Relaxed structures from a DFT study of N on O's site near the interface of amorphous Al2O3 on amorphous InGa3Zn2O8

They can include metastable forms and reference structures, such as a clean host or a free molecule. Learned potentials proposed many of the starting structures, and made any amorphous part.

A periodic cell (Al52Ga30In10NO157Zn20, charge +5), relaxed in r2SCAN:
270
Lattice="11 0 0 0 11 0 0 0 25.3497" pbc="T T T"
Ga 8.245 3.891 0.199
O 7.813 9.388 0.191
O 5.457 7.104 0.348
O 0.264 9.906 0.296
In 2.452 3.856 0.416
Zn 7.335 0.288 0.616
Zn 3.571 0.699 0.719
Ga 5.486 5.213 0.908
Ga 3.417 7.277 0.935
Ga 9.543 9.131 0.901
O 8.846 5.498 1
O 3.632 5.415 1.127
O 5.827 3.234 1.178
In 10.922 6.195 1.209
O 1.51 7.715 1.152
O 8.94 2.87 1.591
O 0.352 1.027 1.745
O 2.983 2.308 1.728
Zn 10.876 2.89 1.7
Zn 1.463 9.625 1.882
O 3.243 10.252 1.925
O 8.962 10.546 2.138
O 6.231 0.381 2.228
O 0.691 4.499 2.333
O 9.813 7.796 2.277
Ga 6.026 2.138 2.61
Zn 8.203 6.467 2.594
O 5.989 5.562 2.72
O 3.961 7.798 2.68
O 7.154 8.065 2.904
Ga 10.296 0.379 3.099
Zn 8.624 3.801 3.188
Ga 5.593 7.309 3.37
Ga 2.796 2.026 3.506
In 7.297 10.033 3.457
O 0.365 9.826 3.559
Ga 3.873 10.046 3.6
O 0.914 6.767 3.846
O 7.276 2.528 3.92
O 4.64 2.59 3.87
Zn 4.753 4.637 3.86
Ga 10.638 8.075 3.906
Ga 1.218 4.878 4.06
O 8.711 5.378 4.175
Zn 2.775 7.169 4.15
O 10.066 1.827 4.254
O 2.878 0.46 4.439
O 5.46 9.805 4.489
O 1.726 3.012 4.602
O 3.089 5.267 4.612
O 3.006 8.891 4.98
O 8.606 10.72 4.983
Ga 8.367 1.594 5.109
Zn 1.499 10.171 5.082
O 5.283 7.204 5.213
Ga 5.511 2.531 5.539
O 5.94 4.324 5.597
O 10.132 8.156 5.633
Zn 10.87 2.878 5.782
O 0.517 4.796 5.84
Ga 4.621 8.804 5.977
In 7.912 5.095 6.077
O 6.734 1.298 6.168
O 8.84 2.989 6.372
In 2.455 4.021 6.492
Zn 4.908 5.837 6.493
Zn 10.909 6.521 6.597
In 9.185 9.65 6.729
O 4.063 2.377 6.774
O 1.159 10.476 6.892
Zn 2.509 0.875 7.03
O 4.517 10.468 6.996
O 7.175 9.269 7.317
Ga 6.307 10.866 7.262
O 1.18 2.436 7.375
O 9.229 5.982 7.374
O 1.435 7.241 7.582
O 3.631 5.129 7.732
O 6.458 5.884 7.743
O 4.349 8.065 7.78
Ga 1.137 8.981 7.974
O 9.189 0.366 8.122
In 8.174 2.217 8.229
O 10.304 8.953 8.411
Ga 4.635 1.981 8.518
O 6.294 1.154 8.697
Zn 2.994 6.738 8.669
Ga 3.994 9.795 8.733
In 6.273 7.837 8.78
O 3.349 0.771 8.938
Zn 9.089 5.126 9.03
Ga 0.567 2.605 9.105
Ga 5.781 4.838 9.148
O 9.846 3.22 9.249
O 7.429 3.919 9.421
O 2.288 9.418 9.352
O 4.706 3.364 9.706
Ga 9.635 7.871 9.702
O 5.527 9.646 9.776
Ga 9.757 0.023 9.873
O 1.653 3.913 9.918
O 7.912 7.33 9.927
O 4.985 6.298 9.963
O 0.372 1.034 10.238
O 10.267 6.236 10.254
Zn 2.286 0.136 10.482
Zn 6.412 0.227 10.567
O 8.331 1.001 10.674
Ga 3.231 3.39 10.802
O 2.377 6.968 10.758
O 9.826 9.398 10.883
In 8.763 2.989 11.153
In 0.93 5.468 11.157
O 2.616 1.862 11.587
Zn 7.734 6.406 11.634
Ga 4.308 6.442 11.696
O 10.684 3.302 12.03
O 3.462 4.738 12.038
Ga 2.228 8.354 12.047
O 2.727 10.08 12.039
O 5.362 0.842 12.077
Ga 0.905 1.903 12.185
O 8.198 4.642 12.196
O 6 6.925 12.363
Ga 9.854 8.787 12.602
O 10.885 0.243 12.814
O 8.416 7.793 13.044
O 0.556 8.162 13.015
Zn 4.347 10.328 13.041
O 3.523 7.471 13.067
O 0.531 5.496 13.239
Ga 6.067 1.858 13.368
O 7.923 2.157 13.613
O 5.91 3.679 13.574
Ga 6.63 8.145 13.568
N 10.103 0.253 13.78
Al 10.99 3.914 13.77
Al 7.717 4.093 13.789
Zn 4.079 4.223 13.754
O 6.205 9.932 13.831
O 1.073 2.513 13.938
O 9.571 10.139 14.007
Al 0.636 6.898 14.302
O 9.445 3.782 14.658
O 7.455 5.562 14.792
O 3.379 9.362 14.77
Al 3.73 7.565 14.942
O 5.425 1.354 15.102
O 4.174 5.706 15.108
Ga 8.951 1.723 15.152
O 5.787 7.571 15.168
O 2.051 6.785 15.279
O 3.214 3.401 15.438
O 10.306 7.125 15.438
Al 6.283 10.804 15.386
Al 1.468 2.454 15.706
O 0.78 4.272 15.742
Al 5.854 5.749 15.68
Al 2.23 10.233 15.691
Al 8.651 6.452 15.802
O 7.934 0.29 15.928
O 2.289 0.929 15.942
Al 2.517 5.116 15.867
O 8.333 8.253 16.137
O 10.571 1.96 16.165
Al 4.715 2.668 16.178
O 0.62 9.546 16.151
Al 10.067 8.686 16.38
Al 10.104 3.748 16.455
O 5.82 4.067 16.486
O 5.662 9.727 16.6
Al 6.648 8.216 16.749
O 8.085 2.663 16.845
O 9 5.095 16.91
O 6.812 6.355 17.15
O 3.991 7.639 17.082
Al 7.386 4.234 17.341
O 2.843 10.112 17.429
Al 7.89 1.052 17.587
O 2.603 5.216 17.621
O 4.324 1.885 17.677
O 1.604 2.576 17.717
Al 4.338 9.257 17.664
Al 2.681 1.055 17.926
Al 1.163 9.523 17.987
Al 2.911 6.844 18.246
O 10.251 9.001 18.227
O 10.361 3.463 18.252
O 1.456 7.847 18.347
O 6.496 0.473 18.42
O 9.389 0.723 18.441
Al 10.927 1.758 18.387
O 0.951 0.206 18.506
Al 1.288 4.263 18.463
O 6.882 8.472 18.5
O 0.18 5.651 18.614
Al 7.298 6.765 18.933
Al 9.511 4.965 19.033
O 7.602 4.587 19.055
O 9.039 6.769 19.088
Al 10.802 7.306 19.087
Al 5.127 1.41 19.27
O 4.632 9.363 19.382
Al 9.496 10.238 19.406
Al 6.398 9.87 19.634
O 3.362 0.806 19.654
O 3.576 6.682 19.87
O 1.956 4.193 20.135
O 6.065 6.268 20.076
O 0.505 1.896 20.155
O 6.024 2.727 20.169
O 8.037 10.169 20.286
Al 1.046 0.181 20.443
O 2.04 9.669 20.438
Al 6.225 4.511 20.504
O 5.629 0.291 20.684
O 9.862 4.673 20.74
Al 3.776 10.286 20.748
O 0.184 7.406 20.787
O 10.521 10.314 20.772
Al 3.014 5.395 20.922
Al 5.028 7.472 20.942
O 6.321 8.712 21.231
Al 1.321 2.95 21.262
O 4.452 4.472 21.411
Al 6.658 1.603 21.538
Al 1.73 8.149 21.534
Al 0.133 5.748 21.667
O 3.647 8.459 21.781
O 8.31 2.32 21.931
Al 7.672 9.602 21.936
O 7.228 4.816 22.007
O 1.918 6.276 21.985
Al 8.883 4.146 22.125
O 1.057 0.422 22.234
O 2.711 2.394 22.244
O 0.532 3.982 22.422
O 3.899 10.916 22.534
Al 4.182 3.248 22.649
Al 10.669 10.209 22.598
O 5.135 6.692 22.731
O 9.155 9.044 22.721
O 7.117 0.115 22.794
O 5.635 2.271 22.861
O 9.841 5.922 22.899
O 0.877 8.867 23.026
Al 2.495 0.809 23.074
Al 6.557 5.815 23.315
Al 4.228 8.075 23.42
Al 8.695 1.652 23.549
Al 9.292 7.445 23.548
Al 5.412 10.927 23.497
O 10.043 0.527 23.897
O 9.294 3.546 23.899
O 7.569 7.155 23.908
O 5.486 9.206 24.008
Al 0.049 3.985 24.083
O 4.068 3.452 24.403
O 2.932 8.021 24.581
O 2.137 0.545 24.736
O 6.572 4.62 24.693
Al 5.721 2.594 24.763
Al 1.089 8.405 24.767
O 7.532 1.964 24.867
O 5.193 0.838 24.999
O 0.926 5.19 24.995
O 10.301 7.73 24.975
Al 6.619 8.233 24.988
O 0.575 2.624 25.088
Al 0.435 0.764 25.264

A periodic cell (Al52Ga30In10NO157Zn20, charge +4, net moment 1 μB), relaxed in r2SCAN:
270
Lattice="11 0 0 0 11 0 0 0 25.3497" pbc="T T T"
Ga 8.255 3.903 0.2
O 7.815 9.402 0.2
O 0.253 9.914 0.289
In 2.461 3.875 0.414
O 5.459 7.133 0.374
Zn 7.372 0.314 0.633
Zn 3.566 0.683 0.695
Ga 5.484 5.231 0.924
Ga 3.42 7.313 0.948
Ga 9.543 9.129 0.906
O 8.864 5.494 1.022
O 3.63 5.442 1.129
O 5.817 3.24 1.182
In 10.936 6.202 1.219
O 1.508 7.727 1.156
O 8.952 2.857 1.573
O 0.354 1.017 1.749
O 2.981 2.298 1.694
Zn 10.883 2.884 1.674
O 3.269 10.147 1.797
Zn 1.441 9.663 1.879
O 8.957 10.555 2.14
O 6.226 0.372 2.222
O 0.713 4.479 2.314
O 9.816 7.8 2.282
Ga 6.013 2.131 2.608
Zn 8.219 6.441 2.627
O 5.972 5.561 2.741
O 3.962 7.798 2.719
O 7.173 8.038 2.934
Ga 10.286 0.386 3.112
Zn 8.649 3.75 3.197
Ga 5.604 7.304 3.416
Ga 2.784 2.001 3.471
Ga 3.872 9.916 3.493
In 7.289 10.02 3.457
O 0.36 9.831 3.569
O 0.889 6.732 3.831
O 7.276 2.514 3.9
O 4.615 2.576 3.856
Zn 4.747 4.62 3.879
Ga 10.646 8.076 3.914
Ga 1.201 4.832 4.055
O 8.69 5.324 4.196
Zn 2.748 7.124 4.175
O 2.899 0.375 4.264
O 10.02 1.832 4.268
O 5.438 9.703 4.441
O 1.712 2.951 4.601
O 3.059 5.226 4.61
O 2.977 8.85 4.98
O 8.602 10.694 4.982
Ga 8.307 1.56 5.125
Zn 1.553 10.21 5.069
O 5.257 7.149 5.247
Ga 5.422 2.473 5.549
O 5.887 4.26 5.619
O 10.1 8.119 5.63
Zn 10.8 2.856 5.814
O 0.478 4.747 5.82
Ga 4.584 8.764 5.975
O 6.632 1.196 6.067
In 7.865 5.017 6.091
O 8.765 2.915 6.423
In 2.41 3.977 6.491
Zn 4.874 5.789 6.535
Zn 10.857 6.475 6.595
In 9.167 9.619 6.734
O 3.98 2.33 6.78
O 1.087 10.443 6.867
O 4.483 10.409 6.996
Zn 2.35 0.859 7.199
Ga 6.27 10.825 7.247
O 7.154 9.235 7.316
O 1.103 2.432 7.425
O 9.203 5.884 7.368
O 1.413 7.204 7.529
O 3.566 5.092 7.739
O 6.43 5.814 7.764
O 4.327 8.008 7.796
Ga 1.096 8.932 7.944
O 9.179 0.326 8.115
In 8.172 2.178 8.331
O 10.278 8.896 8.412
Ga 4.594 1.966 8.514
O 6.254 1.14 8.65
Zn 2.938 6.697 8.677
Ga 3.97 9.738 8.733
In 6.262 7.79 8.784
O 3.327 0.741 8.959
Zn 9.025 5.135 9.08
Ga 0.528 2.605 9.181
Ga 5.779 4.789 9.205
O 9.82 3.224 9.315
O 2.245 9.398 9.315
O 7.406 3.886 9.492
O 4.66 3.325 9.724
Ga 9.63 7.865 9.759
O 5.516 9.623 9.76
O 1.651 3.893 9.946
O 7.916 7.255 9.903
Ga 9.733 10.997 9.876
O 5.016 6.266 9.994
O 0.341 0.989 10.241
O 10.279 6.22 10.245
Zn 2.251 0.112 10.494
Zn 6.374 0.218 10.546
O 8.28 1.022 10.582
O 2.388 6.919 10.719
Ga 3.197 3.33 10.86
O 9.786 9.4 10.893
In 8.768 2.954 11.248
In 0.919 5.447 11.169
O 2.537 1.81 11.626
Ga 4.346 6.411 11.72
Zn 7.764 6.424 11.675
Ga 2.249 8.32 11.994
O 2.803 10.024 11.975
O 5.356 0.855 12.068
O 10.692 3.234 12.086
O 3.501 4.701 12.054
O 8.238 4.662 12.232
Ga 0.825 1.751 12.285
O 6.022 6.946 12.388
Ga 9.893 8.922 12.67
O 10.756 0.15 12.866
O 0.58 8.127 12.919
O 8.438 7.864 12.993
Zn 4.373 10.322 13.042
O 3.517 7.441 13.052
O 0.555 5.459 13.24
Ga 6.102 1.85 13.358
O 7.969 2.131 13.522
O 5.952 3.674 13.595
Ga 6.678 8.181 13.579
Al 0.029 3.887 13.828
Al 7.75 4.089 13.817
Zn 4.114 4.219 13.776
O 6.248 9.97 13.843
O 1.05 2.441 13.997
N 10.236 0.153 14.082
Al 0.662 6.907 14.243
O 9.754 9.901 14.344
O 9.444 3.705 14.673
O 3.428 9.383 14.734
O 7.5 5.578 14.806
Al 3.743 7.573 14.927
Ga 9.118 1.592 14.997
O 5.445 1.374 15.096
O 4.189 5.723 15.103
O 5.799 7.587 15.158
O 2.058 6.798 15.252
O 10.314 7.209 15.325
O 3.224 3.426 15.435
Al 6.315 10.838 15.403
O 0.764 4.266 15.72
Al 5.873 5.77 15.665
Al 2.306 10.278 15.672
Al 1.465 2.465 15.754
Al 8.718 6.5 15.778
O 7.96 0.379 15.924
Al 2.507 5.13 15.851
O 2.352 0.969 15.955
O 8.32 8.262 16.104
Al 10.046 8.884 16.083
O 0.717 9.576 16.103
O 10.59 1.95 16.239
Al 4.729 2.692 16.167
Al 9.982 3.681 16.496
O 5.837 4.086 16.469
O 5.685 9.748 16.601
Al 6.656 8.221 16.743
O 8.161 2.789 16.927
O 9.035 5.167 16.919
O 3.991 7.666 17.069
O 6.784 6.356 17.17
Al 7.38 4.337 17.35
O 2.881 10.146 17.419
Al 7.935 1.155 17.577
O 2.586 5.252 17.604
O 4.352 1.924 17.673
O 1.632 2.603 17.722
Al 4.357 9.274 17.666
Al 2.713 1.076 17.924
Al 1.138 9.556 17.892
O 10.253 9.073 18.125
Al 2.9 6.879 18.232
O 10.407 3.515 18.276
O 6.539 0.531 18.396
Al 10.953 1.784 18.371
Al 1.261 4.303 18.444
O 1.475 7.916 18.356
O 0.98 0.224 18.497
O 9.407 0.776 18.456
O 6.874 8.489 18.493
O 0.192 5.723 18.61
Al 7.304 6.79 18.945
Al 9.532 5.038 19.02
Al 10.801 7.389 19.04
O 7.61 4.673 19.069
O 9.043 6.837 19.1
Al 5.164 1.452 19.25
O 4.65 9.397 19.386
Al 9.514 10.255 19.356
O 3.404 0.845 19.645
Al 6.419 9.904 19.615
O 3.578 6.712 19.855
O 0.521 1.91 20.145
O 1.946 4.225 20.121
O 6.068 6.311 20.099
O 6.045 2.775 20.164
O 8.061 10.174 20.26
Al 1.046 0.194 20.429
Al 6.235 4.556 20.511
O 2.076 9.722 20.484
O 5.668 0.333 20.667
O 9.866 4.717 20.726
Al 3.795 10.338 20.734
O 10.528 10.316 20.746
O 0.196 7.455 20.758
Al 3.009 5.424 20.901
Al 5.03 7.512 20.947
Al 1.322 2.978 21.247
O 6.323 8.753 21.239
O 4.447 4.503 21.404
Al 6.67 1.648 21.528
Al 1.74 8.183 21.522
Al 0.131 5.794 21.634
O 3.654 8.464 21.794
O 8.323 2.35 21.927
Al 7.688 9.635 21.914
O 7.239 4.84 22.018
O 1.912 6.3 21.97
Al 8.903 4.181 22.121
O 1.042 0.45 22.228
O 2.711 2.418 22.237
O 0.517 3.998 22.409
O 3.917 10.949 22.52
Al 4.183 3.276 22.639
Al 10.674 10.223 22.578
O 9.158 9.066 22.717
O 7.134 0.145 22.79
O 5.15 6.71 22.75
O 5.646 2.312 22.853
O 9.844 5.955 22.879
O 0.877 8.884 23.026
Al 2.493 0.824 23.054
Al 6.569 5.832 23.327
Al 4.231 8.086 23.428
Al 8.688 1.663 23.539
Al 9.296 7.468 23.544
Al 5.425 10.943 23.492
O 10.036 0.541 23.893
O 9.296 3.573 23.901
O 7.579 7.171 23.927
O 5.485 9.226 24.015
Al 0.056 3.991 24.074
O 4.072 3.481 24.396
O 2.931 8.027 24.583
O 2.128 0.547 24.713
O 6.578 4.643 24.712
Al 5.718 2.613 24.761
Al 1.09 8.416 24.765
O 7.532 1.98 24.864
O 5.19 0.862 24.983
O 0.927 5.194 24.992
O 10.303 7.736 24.976
Al 6.619 8.252 24.994
O 0.575 2.625 25.079
Al 0.43 0.767 25.249

A periodic cell (Al52Ga30In10NO157Zn20, charge +3, net moment 2 μB), relaxed in r2SCAN:
270
Lattice="11 0 0 0 11 0 0 0 25.3497" pbc="T T T"
Ga 8.263 3.912 0.219
O 7.796 9.366 0.196
O 0.242 9.902 0.272
In 2.455 3.898 0.425
Zn 7.424 0.292 0.636
O 5.504 7.161 0.569
Zn 3.551 0.691 0.718
Ga 5.482 5.224 0.941
Ga 9.533 9.11 0.891
Ga 3.436 7.336 0.962
O 3.63 5.458 1.141
O 8.895 5.487 1.051
O 5.761 3.21 1.174
In 10.948 6.205 1.228
O 1.504 7.728 1.168
O 8.963 2.846 1.555
O 2.949 2.303 1.69
Zn 10.899 2.865 1.692
O 0.346 0.993 1.752
O 3.278 10.117 1.771
Zn 1.437 9.679 1.866
O 8.954 10.557 2.1
O 6.236 0.358 2.203
O 0.731 4.474 2.299
O 9.83 7.81 2.29
Ga 6.029 2.118 2.589
Zn 8.24 6.448 2.639
O 6.001 5.537 2.756
O 3.953 7.808 2.753
O 7.209 8.029 3
Ga 10.268 0.367 3.124
Zn 8.686 3.768 3.178
Ga 5.617 7.292 3.388
Ga 2.81 1.998 3.465
Ga 3.886 9.875 3.47
In 7.298 10.024 3.455
O 0.378 9.838 3.566
O 7.306 2.536 3.849
O 4.635 2.574 3.836
O 0.905 6.739 3.835
Zn 4.776 4.612 3.887
Ga 10.67 8.089 3.916
Ga 1.219 4.835 4.034
O 2.935 0.359 4.22
O 10.053 1.879 4.216
O 8.748 5.334 4.191
Zn 2.764 7.123 4.228
O 5.452 9.693 4.425
O 1.729 2.943 4.584
O 3.073 5.215 4.57
O 8.707 10.719 4.891
O 2.992 8.857 5.011
Ga 8.345 1.585 5.073
Zn 1.589 10.239 5.056
O 5.257 7.14 5.227
Ga 5.468 2.466 5.513
O 5.938 4.248 5.605
O 10.153 8.156 5.646
Zn 10.847 2.862 5.791
O 0.516 4.756 5.798
O 6.659 1.136 5.914
Ga 4.618 8.762 5.972
In 7.925 5.032 6.088
O 8.798 2.94 6.366
In 2.468 3.976 6.438
Zn 4.95 5.781 6.536
Zn 10.914 6.486 6.57
O 4.032 2.334 6.739
In 9.268 9.688 6.707
O 1.099 10.507 6.839
O 4.559 10.407 6.985
Zn 2.397 0.874 7.239
Ga 6.342 10.843 7.178
O 9.277 5.898 7.35
O 7.263 9.275 7.292
O 1.179 2.471 7.395
O 1.431 7.295 7.468
O 3.579 5.133 7.668
O 6.53 5.82 7.714
O 4.429 8.018 7.808
Ga 1.154 9.008 7.934
O 9.306 0.416 7.965
In 8.319 2.24 8.306
O 6.365 1.211 8.522
Ga 4.684 2.002 8.463
Zn 2.952 6.723 8.589
O 10.361 9.121 8.557
Ga 4.078 9.756 8.74
In 6.381 7.809 8.755
O 3.445 0.769 8.944
Zn 9.221 5.225 9.101
Ga 0.631 2.688 9.153
Ga 5.955 4.814 9.21
O 9.939 3.318 9.278
O 2.334 9.467 9.252
O 7.548 3.904 9.479
O 4.764 3.394 9.625
Ga 9.921 10.984 9.713
O 5.649 9.693 9.751
O 8.063 7.335 9.873
Ga 9.764 7.988 9.897
O 1.724 3.929 10.005
O 0.48 1.023 10.107
O 5.376 6.294 10.065
O 10.487 6.346 10.192
Zn 6.63 0.294 10.371
O 8.462 1.079 10.392
Zn 2.309 0.105 10.462
O 2.708 6.809 10.521
Ga 3.341 3.405 10.807
O 9.857 9.537 11.005
In 8.792 2.997 11.221
In 1.146 5.646 11.157
O 2.719 1.844 11.536
Ga 4.26 6.543 11.614
Zn 7.593 6.549 11.597
O 5.713 1.096 11.899
O 3.145 10.014 11.854
O 3.673 4.711 12.043
O 10.666 3.225 12.058
O 8.2 4.77 12.13
Ga 1.012 1.964 12.165
O 5.907 7.094 12.405
Zn 4.787 10.538 12.5
Ga 9.806 9.099 12.796
N 0.487 0.183 12.904
Ga 2.371 8.82 12.941
O 8.358 7.968 12.962
O 3.389 7.313 13.141
O 0.552 8.256 13.096
O 0.539 5.493 13.164
O 8.236 1.768 13.424
Ga 6.384 1.853 13.408
Ga 6.623 8.206 13.645
O 6.16 3.659 13.663
Al 10.964 3.93 13.773
Zn 4.262 4.223 13.756
Al 7.8 4.396 13.782
O 6.14 10.014 13.847
O 1.276 10.776 13.764
O 1.186 2.629 13.878
Al 0.584 6.869 14.247
O 9.568 10.082 14.361
O 9.363 3.995 14.575
O 3.015 9.183 14.744
Ga 9.166 0.894 14.778
O 7.399 5.773 14.807
Al 3.643 7.462 15.022
O 5.45 1.42 15.053
O 4.156 5.675 15.135
O 5.682 7.641 15.209
O 1.947 6.677 15.299
O 10.191 7.207 15.261
O 3.224 3.388 15.393
Al 6.16 10.839 15.433
Al 1.994 10.301 15.608
Al 1.377 2.443 15.653
O 0.693 4.189 15.714
Al 5.812 5.814 15.731
Al 9.855 8.953 15.741
O 10.418 1.845 15.827
Al 2.434 5.016 15.807
Al 8.658 6.5 15.862
O 7.822 0.251 15.981
O 2.253 0.966 15.971
Al 4.702 2.696 16.148
O 8.231 8.273 16.138
O 0.448 9.612 16.189
Al 9.748 3.515 16.357
O 5.781 4.108 16.496
O 5.506 9.755 16.632
Al 6.568 8.259 16.778
O 8.912 5.099 16.936
O 8.059 2.748 16.951
O 3.856 7.632 17.031
O 6.697 6.406 17.212
Al 7.293 4.272 17.405
O 2.7 10.115 17.377
Al 7.892 1.112 17.559
O 4.29 1.901 17.635
O 2.503 5.166 17.56
Al 4.158 9.245 17.649
O 1.496 2.537 17.712
Al 2.618 1.045 17.876
Al 0.93 9.534 17.932
Al 2.72 6.818 18.129
O 10.3 3.434 18.176
O 1.361 7.889 18.316
O 6.484 0.516 18.406
Al 1.154 4.262 18.38
O 10.199 9.064 18.424
O 9.363 0.777 18.473
Al 10.905 1.773 18.532
O 6.816 8.518 18.524
O 0.9 0.205 18.586
O 0.107 5.689 18.601
Al 9.457 4.995 18.976
Al 7.23 6.789 18.964
O 7.498 4.67 19.103
O 8.961 6.782 19.103
Al 10.699 7.383 19.065
Al 5.101 1.471 19.221
O 4.547 9.288 19.398
Al 9.458 10.284 19.462
O 3.34 0.834 19.593
Al 6.375 9.946 19.602
O 3.461 6.706 19.722
O 1.889 4.211 20.071
O 5.949 6.35 20.095
O 0.473 1.909 20.237
O 5.98 2.757 20.172
O 7.977 10.233 20.317
Al 0.995 0.173 20.507
Al 6.139 4.574 20.526
O 5.537 0.314 20.632
Al 4.856 7.714 20.561
O 2.054 9.717 20.558
O 9.819 4.66 20.691
Al 3.754 10.42 20.726
Al 2.959 5.436 20.829
O 0.136 7.429 20.774
O 10.448 10.386 20.862
O 6.231 8.748 21.208
Al 1.33 2.999 21.26
O 4.382 4.514 21.346
Al 1.69 8.147 21.542
Al 6.593 1.622 21.559
Al 0.083 5.76 21.608
O 3.622 8.29 21.783
O 8.27 2.321 21.943
O 1.863 6.26 21.932
Al 7.595 9.604 21.936
O 7.191 4.838 22.007
Al 8.847 4.163 22.093
O 2.714 2.421 22.24
O 1.029 0.441 22.298
O 0.495 3.998 22.407
O 3.869 10.902 22.526
Al 10.625 10.221 22.648
Al 4.156 3.346 22.656
O 9.085 9.054 22.741
O 6.986 0.103 22.766
O 5.624 2.394 22.854
O 9.795 5.929 22.854
O 0.829 8.854 23.038
Al 2.488 0.837 23.087
O 5.022 6.437 23.161
Al 6.565 5.77 23.385
Al 4.207 7.926 23.409
Al 9.271 7.446 23.543
Al 5.352 10.825 23.531
Al 8.701 1.717 23.568
O 9.996 0.539 23.928
O 9.278 3.562 23.892
O 7.568 7.128 23.949
O 5.445 9.118 24.002
Al 0.042 3.99 24.073
O 4.044 3.481 24.415
O 2.916 8.026 24.59
O 2.118 0.556 24.741
Al 5.693 2.579 24.756
O 6.629 4.607 24.775
Al 1.087 8.399 24.773
O 7.508 1.939 24.866
O 5.135 0.837 24.952
O 0.914 5.196 24.983
O 10.29 7.713 24.974
Al 6.595 8.2 25.011
O 0.549 2.623 25.077
Al 0.417 0.766 25.261
